First-principles data

[r2SCAN] CIn₂OY₆ (Fm3̄m, cubic), Oᵢ⁰ center, supercell of 30 atoms: DOS within ~0.4 eV of E_F = 0.414 states/eV per atom
[HSE06] N₂OZr₂ (101) surface (I4/mmm, tetragonal), 11.3 Å thick: electron affinity χ = 2.41 eV
[HSE06+D3] Hf₂S₆Sn (P3̄1m, trigonal), atomically thin sheet, 1 monolayer: cleavage energy = 0.22 J/m2
[HISS] BiIn₅ (R32, rhombohedral): DOS within ~0.4 eV of E_F = 0.394 states/eV per atom
[TM] Ga₄W (Im3̄m, cubic), Gaᵢ⁰ center, 25-atom cell, W-rich growth conditions (remark: doubtful: it includes the strain energy of another functional's geometry): E_form = 0.21 eV
[WC] V2O5 (Fdd2), neutral O vacancy (site 2 of 3), 28-atom cell, O-rich (remark: doubtful: it includes the strain energy of another functional's geometry): E_form = 5.25 eV
[r2SCAN] PtSnY (P31m, trigonal), Ta_Y center, substitution level 1/9: energy of substitution = 2.84 eV
[PBEsol] ordered Mg₀.₅Zn₀.₅S (010) surface (Pmc2₁, orthorhombic), 20.3 Å thick: valence band maximum below the vacuum level = 6.14 eV